Task: estimate the PBE plus HSE06's difference at one k-point, with HSE06 band edges result for O in 3 µm of silicon, doped to 4e14 cm⁻³.
Answer: first defect level relative to the VBM 0.838 eV and position of the last level below the conduction band minimum (CBM) 0.317 eV